First-principles data

crystal	symmetry	system	functional	result
trigonal ZrGe$_2$O$_6$	P$\bar{3}$1m	(10$\bar{1}$0) facet, slab thickness = 12.7 Å	HSEsol	calculated bandgap 4.6 eV
monoclinic Hf$_3$SnS$_8$	P2/m	-	HSE06+D3(BJ)	calculated direct gap E$_g$,dir 2.092 eV; m$_h$* (harmonic average over directions) 0.950 m_0